Calculated properties

r2SCAN meta-GGA run on Si, N-N pair (N_{i}–N_{i}), charge 0, C2h symmetry, local vibrational mode: the 2nd highest of 8, shared by the defect's N and N finished: vibration angle from a ⟨111⟩ direction for the other defect N atom = 9 °
r2SCAN meta-GGA run on melt-quenched amorphous InGaZnO4 (quench rate 270 K/ps), Zn atom (bonded to 4 O; 3.42 Å from the defect) at interstitial H (charge +1; as a hydroxyl; nearest metals Zn at 2.3 Å, In at 2.6 Å, Ga at 2.6 Å, Zn at 2.7 Å and In at 3.0 Å) (remark: not checked against measurements; a learned potential made the glass; without the cell's charged background, about 0.2 eV higher per unit of positive charge; with the core hole its sign may differ) finished: initial-state contribution to the Zn 1s binding energy shift from the average over Zn atoms in the defect-free film = -0.28 eV, defect-induced initial-state shift in the Zn 1s binding energy of the same atom = -0.21 eV
PBE0-D3(BJ) on r²SCAN+rVV10 geometries run on amorphous-phase SiO2, reaction Si-O + H2O → Si-OH + H-O of one molecule with one Si-O bond, avg. over 3 typical bond sites (remark: the same calculation in r2SCAN+rVV10 missed its lab check on reaction energies; a learned potential made the glass) finished: E(product) − E(empty glass) − E(free molecule) = 0.59 eV
HSE06 hybrid DFT run on HfO2 in Pca21, Si on Hf's site next to interstitial O, in its lowest form at each charge (remark: the supercell may bias an open shell's anisotropy; not checked against measurements) finished: strain derivative of the defect formation energy, dE_f/dε, for biaxial tension in the (001) plane, q = +1, EF at the VBM = -206 meV/%, linear coefficient of E_f(ε) for uniaxial stress in the [100] direction, ε > 0 in tension, charge state +1, εF at the VBM = -117 meV/%
rev-vdW-DF2//r²SCAN+rVV10 run on Ru (0001), bare, (cyclopentadienyl)trimethoxohafnium adsorbed on a full inhibitor layer of aniline (bound by aniline → C6H6N* + ½ H2; 1.9 per nm²), less one molecule per cell,, 1.57 nm² supercell (remark: not checked against measurements) finished: molecular E_ads, negative for exothermic adsorption = -1.37 eV